Q: What does PBEsol+D3 give for BaMgSb [I4/mmm]?
A: The theoretical bandgap is 0.00 eV.

Q: What does DD-RSH-CAM give for InGa4PAs4 [R3m, #160] (at 2 gigapascals)?
A: The theoretical bandgap is 1.07 eV.

Q: What does DD-RSH-CAM give for Fr2AsOF5 [I4mm]?
A: The theoretical bandgap is 8.77 eV.

Task: estimate the HSE12s result for Ti2VBi [P4/mmm, #123].
Answer: theoretical bandgap 0.00 eV

Task: estimate the SCAN result for Sc2TeSe [R3m, #160].
Answer: theoretical bandgap 0.00 eV

Task: estimate the DFT-HSE06 result for ZrNbAl6 [Cmmm, #65].
Answer: theoretical bandgap 0.00 eV

Task: estimate the GW (G0W0@HSE06) result for CuBi2F8 [C2/m, #12].
Answer: theoretical bandgap 6.50 eV

Q: What does DD-RSH-CAM give for NaLi2Ag3C6 [R32, #155]?
A: The theoretical bandgap is 4.09 eV.

Task: estimate the DFT-HSE06 result for Ti8NbVCo2 [I4/mmm, #139] ((001)-plane biaxial strain: +3%, cell clamped out of plane).
Answer: theoretical bandgap 0.00 eV

Q: What does HISS give for Sn3PbSi2 [Imm2, #44] (using the Sn3GeSi2 cell parameters)?
A: The theoretical bandgap is 0.55 eV.

Task: estimate the DFT-PBEsol result for NaBC [P-6m2, #187].
Answer: theoretical bandgap 0.45 eV

Task: estimate the DFT-HSE06 result for LaYMn2Ru2P4 [C222, #21].
Answer: theoretical bandgap 0.00 eV